DFT results

crystal & space group & theory & v_L (polycrystal) [km/s] & polycrystalline shear wave velocity [km/s] & θ_D from elastic constants [K] \\
\hline
Cu4PdAg3Hf4 & I4mm & r²SCAN & 4.126 & 1.880 & 248.0 \\